[LC-ωPBE-D3(BJ)/SMD//B3LYP-D4] process H3PO4 + GeH2(OH)(GeH3) → H2O + P(O)(OH)2(OGeH2GeH3) in the aqueous phase, un-ionized molecules at 1 M in pure water, without explicit solvation (remark: checked against only a few measurements): ΔrG(25 °C) = -17.9 kJ/mol
[RPBE//r2SCAN+rVV10] clean Ge(001)-(2×1) apart from the reaction site, reaction SiH2Cl* → SiHCl* + H* (decomposition of an adsorbed fragment; the group's H moves to a surface Ge atom that is bonded to its site, and its Si atom bonds to a surface Ge atom that is bonded to its site) at neighbouring atoms of two dimers in one row (Ge-SiH2Cl and Ge-Cl), 2.56 nm² supercell (remark: not checked against measurements): reaction energy into the product at the optimal site identified = -0.05 eV
[HSE06] HfO2/SiO2 on Si(001) (model 2), Si atom (bonded to 1 O at 1.72 Å and 2 Si at 2.40 Å; 0.0 Å from the defect's centre; 0.2 Å into the Si from the Si/SiO2 interface at the channel's upper face) at a Si dangling bond (backed by two Si and one O) (charge -1; 0.2 Å into the Si from the Si/SiO2 interface at the channel's upper face) in a stack (remark: one small model of the interface): IAO atomic charge of silicon in the electronic ground state = 0.17 e
[LAK on r2SCAN geometries] amorphous phase of In-Ga-Zn-O with 3:1:1 cation stoichiometry, O atom (bonded to 4 In at 2.18 to 2.29 Å), defect-free quenched configuration #1 (remark: such values missed their lab check; a learned potential made the glass; the sign means little, as η is near 1): ¹⁷O quadrupolar coupling constant C_Q = -2.28 MHz
[ωB97M-V/SMD//B3LYP-D4] oxidative attack of H2SO5 on the Si–Si bond of Si(SiH3)F2–SiH3 (a cluster representing silicon) in water, 3 further explicit waters, etchant at 1 mol/L, its parts already together, an alternative to the lowest path found, one-step oxidation (remark: this method missed its lab check; a structure keeps a stray imaginary mode): overall free-energy barrier ΔG‡ (25 °C, largest climb from the reactants or any earlier minimum) = 101.0 kJ/mol
[rev-vdW-DF2//r2SCAN+rVV10] Ru(0001) (clean surface), reaction RuO4 → RuO3* + O* at a full inhibitor layer of 1,3-dimethylimidazol-2-ylidene (bound by IMe → C5H7N2* + ½ H2; 3.8 per nm²), less one molecule per cell,, surface cell area 1.57 nm² (remark: not checked against measurements; from a constrained structure, not a true saddle; its electronic state is in doubt): ETS − E(separated reactants) = -4.43 eV, inhibitor-induced shift in transition-state energy (inhibited minus uninhibited surface, each at its best site) = 0.11 eV
[PBE0-D3(BJ)//ωB97X-D3(BJ)] gas-phase dissociative electron attachment e⁻ + NHiPr → iPr + NH⁻, parent molecule: isopropylaminyl radical (remark: not checked against measurements): reaction threshold energy from thermochemistry at 0 K = 3.03 eV
[PBEsol] B1 lanthanum monoselenide, r2SCAN-relaxed structure (remark: without dispersion, so weakly bound layers or chains may lie too far apart): mean Fermi velocity vF = 6.95 ×10⁵ m/s
[r2SCAN with spin–orbit coupling] B2 ScCd (Pm-3m), r2SCAN-relaxed structure: Sharvin conductance per unit area through the (001) plane = 0.562 ×10¹⁵ S/m², Sharvin conductance per unit area through the (110) plane = 0.648 ×10¹⁵ S/m², Sharvin conductance per unit area through the (111) plane = 0.675 ×10¹⁵ S/m²
[r2SCAN+rVV10] slab model of the antipolar orthorhombic Pbca ZrO2 (011) surface (free-standing, 3 cation layers), Miller indices referred to a 10.1 × 5.3 × 5.1 Å cell, clean surface (remark: not checked against measurements; the film left that phase as it relaxed, and what it became depends on the search): average bond distance in metal layer 1 counting inward from the surface (mean of top and bottom) = 2.077 Å, average bond distance in metal layer 2 counting inward from the surface (mean of top and bottom) = 2.061 Å
[CCSD(T)//PBE0-D3(BJ)] gas-phase reaction Al(N(CH3)2)2(CH3) → Al(N(CH3)2)2 + CH3 (remark: not checked against measurements): enthalpy of reaction at 298 K = 350.4 kJ/mol
[HSE06 ΔSCF on r2SCAN+rVV10 geometries] (3OH + H2O)/AlN(0001) with one adsorbate on each top-layer Al, surface O atom (bonded to 2 H and Al; donating an H bond to Cl, donating an H bond to O; level with the adsorbate-free surface's top heavy atom) beside reacted HfCl4 (split into Cl3Hf (on O) and Cl (with no bond to the surface)), coverage 1.00 × 10¹⁴ cm⁻² (remark: its lab check passed, but had no case like this; the slab has an unscreened polarization field; the surface is metastable, as it has a lower form; the slab's own field lowers the top's lines by roughly 0.55 eV against the substrate's; other products may be lower): O 1s BE (vs. E_vac of the adsorbate-free surface, one-point calibration to experiment) = 537.66 eV